ωB97X-D3(BJ) predicts that gaseous As(OMe)⁺ (doublet, cation of: methoxoarsenic) has a zero-point energy of 1.140 eV, a lowest harmonic wavenumber of 125 cm-1 and a highest harmonic wavenumber of 3217 cm-1.

ωB97X-D3(BJ) predicts that gaseous InH2(OiPr) (name: dihydrido(isopropoxo)indium) has a zero-point energy of 3.002 eV.

ωB97X-D3(BJ) predicts that gaseous In(NMe2)2⁻ (singlet, anion of: bis(dimethylamido)indium) has a zero-point energy of 4.348 eV.

ωB97X-D3(BJ) gives gaseous ZrFCl (name: chlorofluorozirconium) a zero-point energy of 0.069 eV.

ωB97X-D3(BJ) gives gaseous IrO2Cl⁺ (doublet, cation of: chlorodioxoiridium) a zero-point energy of 0.198 eV.

ωB97X-D3(BJ) predicts that gaseous MeNHNH2 (name: methylhydrazine) has a zero-point energy of 2.243 eV.

ωB97X-D3(BJ) predicts that gaseous Ir(hfac)(cod) (name: (1,5-cyclooctadiene)(hexafluoroacetylacetonato)iridium) has a zero-point energy of 6.919 eV.

ωB97X-D3(BJ) gives gaseous TaClBr4⁺ (doublet, rearranged, cation of: tetrabromochlorotantalum) a zero-point energy of 0.137 eV, a lowest harmonic wavenumber of 11 cm-1 and a highest harmonic wavenumber of 439 cm-1.

ωB97X-D3(BJ) predicts that gaseous MoCp2Me (name: bis(cyclopentadienyl)(methyl)molybdenum) has a zero-point energy of 5.644 eV.

ωB97X-D3(BJ) gives gaseous W(O)Me (name: methyloxotungsten) a zero-point energy of 1.005 eV, a lowest harmonic wavenumber of 114 cm-1 and a highest harmonic wavenumber of 3146 cm-1.

ωB97X-D3(BJ) predicts that gaseous Mn(OH)2⁻ (quintet, anion of: dihydroxomanganese) has a zero-point energy of 0.642 eV, a lowest harmonic wavenumber of 110 cm-1 and a highest harmonic wavenumber of 3870 cm-1.

ωB97X-D3(BJ) gives gaseous SeH(SiMe3) (name: hydrido(trimethylsilyl)selenium) a zero-point energy of 3.267 eV.